Calculated properties

SmTl3 (space group No. 221), (111) face, slab thickness = 5.5 Å; DFT-r2SCAN; density of electronic states g(E) within roughly 0.2 eV on either side of the Fermi level 1.784 states/eV per atom; spin polarization P close to the Fermi level 69.12 %; maximum spin magnetic moment on a single atom 5.823 μ_B